## Pr3Ni4Ga4 (211) (space group I-43m)
RPBE results
Ead of H using RPBE: -0.82 eV
ΔE_NH2* (RPBE): -0.86 eV
RPBE-calculated ΔE_ads(H) − ΔE_ads(NH2): 0.04 eV

## Nb3Co3C (111) (space group Fd-3m)
RPBE results
Ead of H using RPBE: -0.81 eV

## MgTa2N3 (11-20) (space group P63/mcm)
RPBE results
Ead of H using RPBE: -0.933 eV

## stannite Cu2ZnGeSe4 (001)
RPBE results
Ead of H using RPBE: 0.73 eV
Ead of S using RPBE: 0.99 eV
DFT-RPBE ΔΔE_ads(H − S): -0.25 eV

## Dy2Cu2Sn (201) (space group P4/mbm)
RPBE results
Ead of H using RPBE: -0.64 eV
ΔE_OH* (RPBE): -1.76 eV
RPBE-calculated ΔE_ads(H) − ΔE_ads(OH): 1.12 eV

## Tb2Cd7 (0001) (space group P-3m1)
RPBE results
remark: relaxed again to a volume 8% larger than its try's
Ead of H using RPBE: 0.15 eV
ΔE_OH* (RPBE): -0.16 eV

## Cs2Pd2Au (space group R-3m), (0001) surface
RPBE results
Ead of H using RPBE: 0.14 eV
Ead of S using RPBE: -0.783 eV
DFT-RPBE ΔΔE_ads(H − S): 0.92 eV

## orthorhombic Sr2Ge (001)
RPBE results
Ead of H using RPBE: 0.02 eV

## HP-LaPtSn (11-21)
RPBE results
Ead of H using RPBE: -0.37 eV
ΔE_OH* (RPBE): -1.27 eV
RPBE-calculated ΔE_ads(H) − ΔE_ads(OH): 0.90 eV

## Fe9Co7 (110) (space group Pm-3m)
RPBE results
Ead of H using RPBE: -0.492 eV
ΔE_CO* (RPBE): -1.29 eV
RPBE-calculated ΔE_ads(H) − ΔE_ads(CO): 0.80 eV

## BaAg2 (10-11) (space group P6/mmm)
RPBE results
remark: relaxed again to a volume 9% larger than its try's
Ead of H using RPBE: 0.004 eV
ΔE_CO* (RPBE): -0.25 eV
RPBE-calculated ΔE_ads(H) − ΔE_ads(CO): 0.25 eV

## Hf2ZrP (space group Cmcm)
RPBE results
Ead of H using RPBE: -1.054 eV

## Pd5B2 (100) (space group C2/c)
RPBE results
Ead of H using RPBE: 0.06 eV
ΔE_OH* (RPBE): -0.56 eV
RPBE-calculated ΔE_ads(H) − ΔE_ads(OH): 0.62 eV

## Pr2Ni12As7 (10-10) (space group P-6)
RPBE results
Ead of H using RPBE: -0.57 eV
ΔE_CH3* (RPBE): 0.60 eV
RPBE-calculated ΔE_ads(H) − ΔE_ads(CH3): -1.18 eV

## ZrCoGe (101) (space group Pnma)
RPBE results
Ead of H using RPBE: -0.88 eV
ΔE_OH* (RPBE): -1.64 eV
RPBE-calculated ΔE_ads(H) − ΔE_ads(OH): 0.77 eV

## V3CSe (010) (space group Cmcm)
RPBE results
Ead of H using RPBE: -0.73 eV

## alpha-Ti (space group P63/mmc), (10-11) surface
RPBE results
Ead of H using RPBE: -1.03 eV
ΔE_OH* (RPBE): -2.28 eV
RPBE-calculated ΔE_ads(H) − ΔE_ads(OH): 1.26 eV

## GdIn3 (111) (space group Pm-3m)
RPBE results
Ead of H using RPBE: 0.14 eV
Ead of N using RPBE: -0.04 eV
DFT-RPBE ΔΔE_ads(H − N): 0.18 eV

## PrRhAl (101) (space group Pnma)
RPBE results
Ead of H using RPBE: -0.462 eV
ΔE_CO* (RPBE): -1.53 eV
RPBE-calculated ΔE_ads(H) − ΔE_ads(CO): 1.07 eV

## BaPt (10-10) (space group P63/mmc)
RPBE results
Ead of H using RPBE: -0.283 eV
ΔE_CO* (RPBE): -1.58 eV
RPBE-calculated ΔE_ads(H) − ΔE_ads(CO): 1.30 eV

## Mg8Tl (001) (space group C2/m)
RPBE results
Ead of H using RPBE: -0.08 eV

## Co2Al5 (10-10) (space group P63/mmc)
RPBE results
Ead of H using RPBE: -0.36 eV

## Mn2Co3Al (010) (space group Cmmm), slab: large
RPBE results
Ead of H using RPBE: -0.67 eV
Ead of N using RPBE: -1.15 eV
DFT-RPBE ΔΔE_ads(H − N): 0.47 eV

## MnPdGe (space group P-62m), (0001) surface
RPBE results
Ead of H using RPBE: -0.22 eV

## ordered Mg0.4Cd0.6Se (space group I-4m2)
RPBE results
remark: relaxed again to a volume 8% larger than its try's
Ead of H using RPBE: 1.36 eV

## YHf3N4 (space group P63/mmc)
RPBE results
Ead of H using RPBE: -1.09 eV

## ScCo3C (100) (space group Pm-3m), slab: large
RPBE results
Ead of H using RPBE: -1.08 eV

## SmPdGa (space group Pnma), (101) surface
RPBE results
Ead of H using RPBE: -0.37 eV

## anti-CdI2-type Ta2C (01-11)
RPBE results
Ead of H using RPBE: -1.24 eV

## YCu2P2 (space group P-3m1), (0001) surface, slab: large
RPBE results
Ead of H using RPBE: -0.018 eV

## β′-Ni2TiAl (110), slab: large
RPBE results
Ead of H using RPBE: -0.634 eV

## Hf2CuGa3 (111) (space group Cm), slab: large
RPBE results
Ead of H using RPBE: -0.42 eV
Ead of N using RPBE: -1.24 eV
DFT-RPBE ΔΔE_ads(H − N): 0.82 eV